Computed values

* InCu [P63/mmc]: DFT-HSE06 formation energy from the elements 0.0 eV atom⁻¹